tetragonal LaSi₂ (lanthanum disilicide) (space group I4₁/amd), Nᵢ–V_La by GGA-PBEsol (remark: not checked against measurements) -> formation energy relative to the most stable N site in the extreme La-rich limit, where a native defect has zero formation energy 3.45 eV, formation energy relative to the most stable N site in the extreme Si-rich limit, where a native defect has zero formation energy 0.06 eV, relative formation energy of N (most stable site = 0) at chemical potentials midway between the two limits 1.52 eV
orthorhombic ScSi (scandium monosilicide) (space group Cmcm), Nᵢ–V_Sc by r²SCAN (remark: not checked against measurements; probably only metastable against splitting into two defects) -> formation energy relative to the most stable N site in the extreme Sc-rich limit, where a native defect has zero formation energy 5.51 eV, formation energy relative to the most stable N site in the extreme Si-rich limit, where a native defect has zero formation energy 0.91 eV, relative formation energy of N (most stable site = 0) at chemical potentials midway between the two limits 2.70 eV
tetragonal Al₃Ta (tantalum trialuminide) (space group I4/mmm), Nᵢ–V_Al, vacancy on the 4d Al site, D022 structure by GGA-PBEsol (remark: not checked against measurements) -> formation energy relative to the most stable N site in the extreme Al-rich limit, where a native defect has zero formation energy 2.57 eV, formation energy relative to the most stable N site in the extreme Ta-rich limit, where a native defect has zero formation energy 0.59 eV, relative formation energy of N (most stable site = 0) at chemical potentials midway between the two limits 1.06 eV
orthorhombic TiSi₂ (titanium disilicide) (space group Cmcm), Nᵢ–V_Si, vacancy on the 4c Si site whose nearest neighbor is Si at 2.51 Å, in a hole beside the vacant site by r²SCAN (remark: not checked against measurements) -> formation energy relative to the most stable N site in the extreme Ti-rich limit, where a native defect has zero formation energy 0.23 eV, formation energy relative to the most stable N site in the extreme Si-rich limit, where a native defect has zero formation energy 1.76 eV, relative formation energy of N (most stable site = 0) at chemical potentials midway between the two limits 0.23 eV
tetragonal Al₃Zr (zirconium trialuminide) (space group I4/mmm), Nᵢ–V_Al, vacancy on the 4d Al site, in a hole beside the vacant site, D023 structure by GGA-PBEsol (remark: not checked against measurements) -> formation energy relative to the most stable N site in the extreme Al-rich limit, where a native defect has zero formation energy 2.11 eV, formation energy relative to the most stable N site in the extreme Zr-rich limit, where a native defect has zero formation energy 0.66 eV, relative formation energy of N (most stable site = 0) at chemical potentials midway between the two limits 1.10 eV